Calculated properties

aqueous conversion of [MoO2(C2H4NO2)(C2H5NO2)(OH)] (distorted octahedral, singlet, ligand bound by 1 amine N and 2 carboxyl O, protonated at amine N) to [MoO2(C2H5NO2)2(OH)2] (octahedral, singlet, ligand bound by 2 carboxyl O, protonated at amine N ×2), balanced by liquid water; ligand, in any protonation state: glycinate; ωB97M-V/SMD//B3LYP-D4 with no outer waters (remark: not checked against measurements); standard Gibbs energy difference (products − reactants) at 25 °C: 34.0 kJ mol⁻¹
aqueous conversion of [Au(C3H3O4)(OH)(H2O)2]⁺ (square planar, singlet, ligand bound by 1 carboxyl O, protonated at carboxyl O) to [Au(C3H3O4)(OH)(H2O)]⁺ (square planar, singlet, ligand bound by 2 carboxyl O, protonated at carboxyl O), balanced by liquid water; ligand, in any protonation state: malonate; LC-ωPBE-D3(BJ)/SMD//B3LYP-D4 with no outer waters (remark: not checked against measurements); standard Gibbs energy difference (products − reactants) at 25 °C: 3.5 kJ mol⁻¹
aqueous conversion of [TaO(C2H4NO2)(OH)2(H2O)] (distorted octahedral, singlet, ligand bound by 1 amine N and 1 carboxyl O) to [Ta(C2H4NO2)(OH)4] (octahedral, singlet, ligand bound by 1 amine N and 1 carboxyl O), balanced by liquid water; ligand, in any protonation state: glycinate; LC-ωPBE-D3(BJ)/SMD//B3LYP-D4 with no outer waters (remark: not checked against measurements); standard Gibbs energy difference (products − reactants) at 25 °C: -10.8 kJ mol⁻¹
aqueous conversion of [Ge(HO2)2(OH)4]²⁻ (octahedral, singlet, ligand bound by 2 O, protonated at O ×2) to [GeO(HO2)2(OH)2]²⁻ (trigonal bipyramidal, singlet, ligand bound by 2 O, protonated at O ×2), balanced by liquid water; ligand, in any protonation state: peroxide; LC-ωPBE-D3(BJ)/SMD//B3LYP-D4 with no outer waters (remark: not checked against measurements); standard Gibbs energy difference (products − reactants) at 25 °C: 15.8 kJ mol⁻¹
conversion of singlet octahedral [AlCl₂(OH)(H₂O)₃] to singlet trigonal bipyramidal [AlCl₂(OH)(H₂O)₂] in aqueous solution, mass-balanced with liquid-phase water; r2SCAN-D4/SMD//B3LYP-D4 with no outer waters (remark: not checked against measurements); standard Gibbs energy difference (products − reactants) at 25 °C: -3.3 kJ mol⁻¹
aqueous conversion of [MoF(OH)3(H2O)2] (distorted octahedral, triplet) to [MoF(OH)3(H2O)] (trigonal bipyramidal, triplet), mass-balanced with liquid-phase water; LC-ωPBE-D3(BJ)/SMD//B3LYP-D4 with no outer waters (remark: not checked against measurements); standard Gibbs energy difference (products − reactants) at 25 °C: -8.7 kJ mol⁻¹
aqueous conversion of [In(C6H15NO3)(H2O)3]³⁺ (capped octahedral, singlet, ligand bound by 3 alcohol OH and 1 amine N, protonated at coordinated alcohol O ×3) to [In(C6H15NO3)(H2O)5]³⁺ (octahedral, singlet, ligand bound by 1 alcohol O, protonated at alcohol O ×2 and amine N), balanced by liquid water; ligand, in any protonation state: triethanolamine; PBE0-D3(BJ)/SMD//B3LYP-D4 with no outer waters (remark: not checked against measurements); standard Gibbs energy difference (products − reactants) at 25 °C: 15.3 kJ mol⁻¹
aqueous conversion of [WO(C6H6O7)(OH)2] (distorted octahedral, singlet, ligand bound by 1 alcohol O and 2 carboxyl O, protonated at carboxyl O ×2) to [WO(C6H6O7)(OH)2(H2O)] (octahedral, singlet, ligand bound by 1 alcohol O and 1 carboxyl O, protonated at carboxyl O ×2), balanced by liquid water; ligand, in any protonation state: citrate; ωB97M-V/SMD//B3LYP-D4 with no outer waters (remark: not checked against measurements); standard Gibbs energy difference (products − reactants) at 25 °C: 24.3 kJ mol⁻¹